Calculated properties

Formula; Space group; System; Functional; Remark; Half-trace of the in-plane stress tensor (compression negative) [GPa]
tetragonal TaTe4; P4/mcc; -3.6% biaxial strain in the (001) plane; DFT-r2SCAN; -; -4.294
alpha-CsPbBr3; -; +2% biaxial strain in the (111) plane, other dimensions held; AM05; -; 0.747
rhombohedral ordered CdSe0.5Te0.5; R3m; -3.6% biaxial strain in the (0001) plane, other dimensions held; DFT-PBEsol; -; -4.418
monoclinic ordered Hf0.5Ti0.5O2; C2; +2% biaxial strain in the (001) plane, other dimensions held; DFT-PBEsol; -; 6.734
orthorhombic ZnGeN2; Pna2_1; +3% biaxial strain in the (001) plane; DFT-PBEsol; doubtful; 10.60
monoclinic AlInGa2Sb4; Pm; +1.6% biaxial strain in the (001) plane; DFT-PBE; doubtful: the k-mesh, or the interpolation on it, may be too coarse; 1.331
SiO2; P6222; +1.6% biaxial strain in the (11-20) plane; DFT-PBE; -; 3.344
tetragonal WO3; P-42_1m; +1.5% biaxial strain in the (001) plane, other dimensions held; DFT-PBE; -; 4.381
orthorhombic Ni3Cu3Sn2; Pmm2; +1% biaxial strain in the (001) plane; DFT-PBE; doubtful; 1.653
willemite-II Si3N4; -; +2.4% biaxial strain in the (111) plane, other dimensions held; DFT-PBEsol; -; 14.46
tetragonal Ba2TiSnO6; P4mm; +2% biaxial strain in the (001) plane, other dimensions held; DFT-PBE; -; 6.094
Mg5In; P-62m; +2.4% biaxial strain in the (0001) plane, other dimensions held; DFT-PBE; -; 1.859
tetragonal NiCuAl; I4mm; +1% biaxial strain in the (100) plane; DFT-PBEsol; doubtful; 0.227
PdSeS; Pca21; +1.5% biaxial strain in the (010) plane; rev-vdW-DF2; -; 1.793
ZnCuRh4O8; F-43m; -3.6% biaxial strain in the (111) plane, other dimensions held; DFT-PBE; doubtful; -15.59
β-Ge3N4; -; +1% biaxial strain in the (0001) plane; DFT-PBEsol; -; 4.022
monoclinic AgGaSSe; Pm; -2.25% biaxial strain in the (010) plane; PBE+D3(BJ); -; -3.189
trigonal CrFeCN; P3m1; -0.8% biaxial strain in the (0001) plane; DFT-PBE; doubtful; -2.913
cinnabar-type CdTe; P3121; +3% biaxial strain in the (10-10) plane; DFT-PBE; -; 1.728
trigonal Sn2GeSeTe2; P-3m1; -0.8% biaxial strain in the (0001) plane; DFT-PBEsol; -; -0.567
monoclinic ScTaO4; Pc; +2% biaxial strain in the (010) plane, other dimensions held; DFT-r2SCAN; -; 5.491
orthorhombic SnGe4Si; Imm2; +2% biaxial strain in the (001) plane, other dimensions held; DFT-PBE; -; 2.352
tetragonal ScTiCu2; P4/mmm; -3.6% biaxial strain in the (001) plane; PBE+D2; doubtful; -5.622
trigonal Sn5SiGe6; P3m1; -2% biaxial strain in the (11-20) plane; MS2; -; -2.608
monoclinic GeSi2N4; P2_1/m; -3% biaxial strain in the (001) plane; DFT-PBEsol; -; -13.57
Sn2GeTe3; P-3m1; +2% biaxial strain in the (0001) plane; DFT-PBEsol; -; 0.842
tetragonal Cu2GaInSe4; I-4; +2.4% biaxial strain in the (001) plane, other dimensions held; DFT-PBEsol; -; 3.071
cubic WS3; Pm-3m; -2.4% biaxial strain in the (111) plane; rev-vdW-DF2; -; -2.844
tetragonal BaPb2Sn3O9; P4/mmm; +3% biaxial strain in the (001) plane, other dimensions held; DFT-PBE; -; 8.414
orthorhombic AgF2; -; +1% biaxial strain in the (001) plane; optB88-vdW; -; 1.301
orthorhombic ZnSiO3; Ibam; +3% biaxial strain in the (001) plane, other dimensions held; DFT-PBEsol; -; 6.586
tetragonal Sc2TaVO8; I-4; -3% biaxial strain in the (001) plane; DFT-r2SCAN; -; -13.92